Computed values

| Formula | Case | Method | Remark | Result |
|---|---|---|---|---|
| gas-phase dissociation [(LiI)2]⁺ (rearranged) → LiI⁺ + LiI | - | ωB97M-V//ωB97X-D3(BJ) | not checked against measurements | dissociation energy at 0 K 1.70 eV |
| reaction 3 Rh(acac)(CO)2(g) + 8 SiH3Cl(g) → Rh3Si4(s) + 3 CH3CCH(g) + 4 SiCl2(g) + 3 CH2CO(g) + 6 CO(g) + 21/2 H2(g) + 3 H2O(g) | acac: acetylacetonate | CCSD(T) with measured sublimation enthalpies and rev-vdW-DF2's formation energy of the solid | - | reaction enthalpy at 298 K 9.73 eV |
| Mo (110), bare | Si(NCO)4 adsorbed, 1.12 nm² cell | RPBE//r²SCAN+rVV10 | not checked against measurements | molecular adsorption energy (negative if bound) -1.79 eV |
| C at the Σ5(001) twist GB in fcc Rh | 1.38 solute atoms per nm² | PBEsol | the same calculation in r2SCAN missed its lab check | segregation energy from its most stable site in bulk Rh (negative if bound) (most stable site) -0.63 eV |
| (Mg, Ta)-codoped t-ZrO2 (P42/nmc) with dopants on 3.12% and 6.25% of cation sites, respectively | stress-free, one quasi-random Zr29Ta2MgO64 cell | r²SCAN+rVV10 | - | effective coordination number of Ta 4.7; mean bond length of Ta 1.955 Å; effective coordination number of Zr 6.7; mean bond length of Zr 2.153 Å; effective coordination number of Mg 5.4; mean bond length of Mg 2.114 Å |
| cyclo[CH(CH2CH3)CH2CH2CH2CH2]* → cyclo[C(CH2CH3)CH2CH2CH2CH2]* + H* on Ru(10-11) | - | rev-vdW-DF2 | not checked against measurements | reaction energy (each species adsorbed separately) -0.14 eV |
| substitutional Bi on the W site in amorphous W2N | mean over sites | r2SCAN | not checked against measurements; a learned potential made the glass; some hops end in hardly any well; only 1 site gave a value; sites were chosen for an easy hop of the host's atom | barrier to hop into a neighbouring W vacancy 2.26 eV; activation energy of the vacancy hop relative to W's own (barrier difference less binding) -1.58 eV |
| gas-phase reaction SiCl3N(C(CH3)(NCH(CH3)2))(CH(CH3)2) → SiCl3N(C(CH3)(NCHCH3))(CH(CH3)2) + CH3 | - | r²SCAN+rVV10//PBE0-D3(BJ) | not checked against measurements | reaction enthalpy at 298 K 279.5 kJ/mol |